At the r2SCAN level, Nb segregated at the Σ3 (112)[11̄0] symmetric tilt grain boundary in fcc Cu (Cu substitutional site, 2.5 Å off the boundary plane, 1 solute/0.63 nm²) (remark: this method missed its lab check) shows a segregation energy relative to a substitutional site in bulk Cu (negative = favorable segregation) of -0.05 eV.